DFT results

Formula & System & Functional & Remark & Average ICOHP of the H-N bonds for added H coordinated to 1 N [eV] & Mean H-N bond order (ICOBI) for added H bonded to 1 N \\
\hline
restructured low-cristobalite SiO$_2$(101) carrying NH$_2$, after uptake of 2.5 HF nm⁻² & 1.63 nm² cell & r2SCAN+rVV10 & from a provisional projection; the surface is metastable, as it has a lower form & -8.98 & 0.89 \\
GaN(0001) (0.75 ML NH$_2$ and 0.25 ML NH$_3$ filling the Ga top sites) + 1.0 HCl adsorbed per nm² & 1.05 nm² cell & r2SCAN+rVV10 & a rebuilt layer, which a real surface needn't reach; from a provisional projection; the polar slab has an unscreened field & -9.41 & 0.84 \\
(10$\bar{1}$0) surface of AlN, capped with one OH per top-layer Al and one H per top-layer N, after uptake of 6.5 HCl per nm² & 0.93 nm² cell & r2SCAN+rVV10 & a rebuilt layer, which a real surface needn't reach; from a provisional projection; the starting surface has a lower form & -8.62 & 0.82 \\